Calculated properties

When orthorhombic Mg$_{3}$ZrAu$_{2}$ (Pmc2$_{1}$, no. 26) is calculated with DFT-PBEsol, the mean atomic volume is 18.9 Å^3/atom.

When the neutral F vacancy (site 5 of 6) in triclinic BaBi$_{2}$F$_{12}$ (P$\bar{1}$, no. 2) (30 atoms per supercell) is calculated with r2SCAN+D3(BJ), the largest atomic shift in the host crystal is 2.434 Å.

We ran HISS+SOC on a (110)-oriented tetragonal RuIrCuAl surface (P4mm, no. 99) (6.1 Å thin film) and found that its calculated bandgap energy is 0.00 eV.

We ran DFT-r2SCAN on cubic ScCoNiGa (F$\bar{4}$3m, no. 216) and found that its density of electronic states g(E) within roughly 0.4 eV on either side of the Fermi level is 0.337 states/eV per atom, its spin polarization near the Fermi level is 48.85 % and its highest spin moment of any atom is 1.221 μ_B.

We ran DFT-r2SCAN on a substitutional Au impurity at the Zn site in tetragonal Ti$_{3}$WZn$_{2}$ (P4/mmm, no. 123) (substituted fraction x = 1/8) and found that its density of electronic states g(E) within roughly 0.4 eV on either side of the Fermi level is 0.839 states/eV per atom.

We ran HISS on trigonal SrPt$_{2}$CuSi$_{2}$ (P$\bar{3}$m1, no. 164) and found that its density of electronic states g(E) within roughly 0.4 eV on either side of the Fermi level is 0.245 states/eV per atom.

We ran DFT-HSE06 on a substitutional O impurity at the S site (5-fold site) in triclinic Sc$_{3}$S$_{4}$ (P$\bar{1}$, no. 2) (substituted fraction x = 1/16) (remark: doubtful: this method may have relaxed the cell to another structure than the given one) and found that its density of electronic states g(E) within roughly 0.4 eV on either side of the Fermi level is 0.224 states/eV per atom.

When a thin film exposing the (10$\bar{1}$0) face of Ba$_{7}$Sr$_{4}$Ca (thickness t ≈ 12 Å (ordered-cell indices)) is calculated with DFT-r2SCAN, the work function φ is 2.43 eV.